## monoclinic NbO7Sn2Ta (space group Cm), +3% [001] uniaxial strain, lateral dimensions fixed
HSE06 results
calculated band gap: 2.78 eV

## rhombohedral Al3As2Ga2P3 (space group R3m)
r2SCAN results
unit-cell edge length a: 3.925 angstrom
c-axis length: 48.07 angstrom
ρ_calc: 3.598 g cm⁻³
average nearest-neighbor distance ⟨d_NN⟩: 2.388 angstrom

## BrH phase III, under 1.5 GPa pressure
rVV10 results
remark: without LO-TO splitting
highest-frequency Γ mode without LO–TO splitting: 2134 cm^-1

## orthorhombic GeK4P4Si (space group I222)
SevenNet-0 (machine-learned potential) results
enthalpy of formation: -0.47 eV per atom

## tetragonal Ca3LaSr2 (space group P4/mmm)
PET-MAD-S 1.6 (machine-learned potential) results
atomic volume: 45.5 Å^3/atom

## tetragonal H2I4KTl (space group I422)
r2SCAN results
remark: doubtful: two programs disagree under PBEsol; without LO-TO splitting
highest-frequency Γ mode without LO–TO splitting: 727 cm^-1

## orthorhombic B3CMo6 (space group Amm2)
PBEsol results
remark: without LO-TO splitting
highest-frequency Γ mode without LO–TO splitting: 587 cm^-1

## orthorhombic As4PdSr3 (space group Immm)
HSE06 results
atomic volume: 27.3 Å^3/atom

## tetragonal Fe2LiPSi (space group I4mm)
PBEsol+DMFT results
calculated band gap: 0.00 eV

## tetragonal Ni2PdW (space group I-4m2)
MACE-MPA-0 (machine-learned potential) results
wavenumber of the lowest-lying optical phonon at the Brillouin zone centre (negative if imaginary): 129.0 cm^-1

## K2CaCdP2 (space group P-4m2)
PBEsol results
wavenumber of the lowest-lying optical phonon at the Brillouin zone centre (negative if imaginary): 82.14 cm^-1

## orthorhombic AgAlCuPt (space group Pmmm)
SevenNet-l3i5 (machine-learned potential) results
wavenumber of the lowest-lying optical phonon at the Brillouin zone centre (negative if imaginary): 79.92 cm^-1